Simulation summary

[LAK on r2SCAN geometries] InSb (F-43m) with C replacing 1.56% of the In atoms (2.3×10²⁰ cm⁻³), periodic dopant array, charge state q = 0, cell fixed to the undoped r2SCAN+rVV10 lattice, no SOC (remark: not checked against measurements): zone-folding-corrected conduction-band group velocity relative to the undoped band's, at the Fermi level that one electron per dopant would give = 0.83, unfolded CB spectral weight at E_F assuming 1 e⁻ per dopant = 87 %, C character of the conduction band at the Fermi level corresponding to one electron per dopant = 1.9 %, contribution of the replaced host atom to the conduction band before doping, at the Fermi level for one electron per dopant = 0.8 %
[DFT (r2SCAN)] AlSb (F-43m) with Zn replacing 3.12% of the Al atoms (5.4×10²⁰ cm⁻³), periodic dopant array, charge state q = 0, cell fixed to the undoped r2SCAN+rVV10 lattice, no SOC (remark: not checked against measurements): carrier group velocity at the Fermi surface divided by that of the pristine host band, corrected for the array's zone folding = 1, spectral weight of the unfolded band at the Fermi surface = 92 %, Zn-projected weight of the band at E_F = 2.0 %, percentage contribution of the replaced atom to the undoped band at the Fermi level = 0.4 %
[DFT (r2SCAN)] GaAlAs2 (space group P-4m2) in which Te replaces 1.56% of the As atoms (3.4×10²⁰ cm⁻³), neutral dopants arranged periodically in an ordered alloy, fixed undoped r2SCAN cell, without spin-orbit interaction (remark: not checked against measurements): carrier group velocity at the Fermi surface divided by that of the pristine host band, corrected for the array's zone folding = 1, spectral weight of the unfolded band at the Fermi surface = 99 %, Te-projected weight of the band at E_F = 1.5 %, percentage contribution of the replaced atom to the undoped band at the Fermi level = 0.6 %
[HSE06 on r2SCAN geometries] AlP (F-43m) with Be replacing 3.12% of the Al atoms (7.6×10²⁰ cm⁻³), periodically doped with neutral impurities, r2SCAN cell parameters from before doping, excluding SOC (remark: not checked against measurements): carrier group velocity at the Fermi surface divided by that of the pristine host band, corrected for the array's zone folding = 1, spectral weight of the unfolded band at the Fermi surface = 96 %, Be-projected weight of the band at E_F = 1.3 %, percentage contribution of the replaced atom to the undoped band at the Fermi level = 0.5 %